Calculated properties

r2SCAN+rVV10 gives AlCrO$_4$F (R3m, #160) a computed smallest direct band-gap energy E$_g$,dir of 3.03 eV.

DFT-r2SCAN gives CaMg4Zn4P6 (P-3m1) a computed smallest direct band-gap energy E$_g$,dir of 1.62 eV.